First-principles data

| Compound | Space group | Theory | Remark | Energy of mixing from Sr and Mg in the P63/mmc structure [meV/atom] |
|---|---|---|---|---|
| MgSr | Cmmm | DFT-LDA | doubtful: the cell and its end members may not have kept one structure | -113.7 |